NbNiAl2 (100) surface (I-4m2), thickness t = 7.6 Å by PBEsol => density of states within about 0.2 eV of the Fermi level 0.908 states/eV per atom
VSSe (P3m1), ultrathin sheet, number of layers: 3 by RPBE => density of states within about 0.2 eV of the Fermi level 0.762 states/eV per atom
AuIn4 (001) surface (Ccce), thickness t = 6.4 Å by PBE+D3(BJ) => density of states within about 0.2 eV of the Fermi level 0.533 states/eV per atom
Zr2NbC2N (P-3m1) by AM05 => density of states within about 0.2 eV of the Fermi level 0.261 states/eV per atom
MnCo (P-6m2), (11-20) surface, 3.7 Å film by WC (remark: doubtful) => density of states within about 0.2 eV of the Fermi level 2.213 states/eV per atom
PbGe (11-20) surface (R-3m), thickness t = 3.4 Å by PBE (remark: doubtful) => density of states within about 0.2 eV of the Fermi level 0.605 states/eV per atom
ZrPtGe2 (100) surface (Pmn21), thickness t = 8.2 Å by PBE => density of states within about 0.2 eV of the Fermi level 0.530 states/eV per atom
Ti4HgPbC2 (P-6m2), (11-20) surface, 7.8 Å film by PBEsol => density of states within about 0.2 eV of the Fermi level 0.777 states/eV per atom
Zr4CN3 (010) surface (C2/m), thickness t = 6.5 Å by r2SCAN => density of states within about 0.2 eV of the Fermi level 0.453 states/eV per atom
LiAu3, (111)-oriented film, ~9 Å thick by LDA (remark: doubtful) => density of states within about 0.2 eV of the Fermi level 0.301 states/eV per atom
RuCoGeSi (100) surface (P21), thickness t = 4.6 Å by r2SCAN => density of states within about 0.2 eV of the Fermi level 0.660 states/eV per atom, spin polarisation near the Fermi level -12.90 %, largest spin moment on one atom 1.201 μB
Ni2Cu3, (001)-oriented film, ≈12-Å-thick layer, film plane {110} in the underlying cubic frame by LDA (remark: doubtful) => density of states within about 0.2 eV of the Fermi level 0.857 states/eV per atom